Simulation summary

A N–Ga defect pair (N_Ge–Ga_Ge) in diamond-cubic Ge in #227 (at the measured lattice, charge -1, spin 1/2, about C3v symmetry, nucleus: Ge with 4 Ge at 2.45 to 2.47 Å, 6.36 Å from the atom with the most spin, mean of 6 alike) was studied in HSE06 (remark: the cell is far too small for this state; sensitive to the k-mesh; the isotropic part lacks core polarization), where its principal ⁷³Ge hyperfine value (smallest in size) equals -16.1 MHz, its principal ⁷³Ge hyperfine value (middle in size) equals -16.4 MHz and its principal ⁷³Ge hyperfine value (largest in size) equals -17.5 MHz.